DFT results

MACE-MPA-0 (machine-learned potential) predicts that Sr2Au2Bi in Immm, orthorhombic (remark: doubtful: it relaxed to a cell whose proportions differ from the given one's by over 8%) has a lowest Γ-point phonon frequency excluding acoustic modes (imaginary reported as negative) of 44.51 cm⁻¹.
PBEsol gives CsMg3ZnPAs2 in Pmm2 a lowest Γ-point phonon frequency excluding acoustic modes (imaginary reported as negative) of 31.83 cm⁻¹, an onset of the high-absorption region (α ≥ 10/μm) of 2.232 eV, a reflectivity at 589 nm of 33.46 %, a n(589 nm) of 3.704, an extinction coefficient k at 589 nm of 0.371 and a n(193 nm) of 0.988.